We ran PBE on a free-standing 2D crystal of ordered SbTa₀.₅Nb₀.₅S₄ and found that its ⟨dNN⟩ is 2.500 Å, its vertical height h between the lowest and highest atoms is 2.898 Å, its cell parameter a is 7.259 Å, its cell length b is 13.12 Å, its average nearest-neighbor distance around Nb (CN = 6) is 2.495 Å and its average nearest-neighbor distance around Ta (CN = 6) is 2.482 Å. We ran PBE on the (101) surface of Bi2O2Se (space group I4/mmm) (11.2 Å film) and found that its ⟨dNN⟩ is 2.367 Å, its distance between the top and bottom atomic planes of the slab is 9.783 Å and its shortest interatomic distance is 2.182 Å.